[HSE06] monoclinic Mg3O2Se in Cc, no. 9: computed band gap = 2.9 eV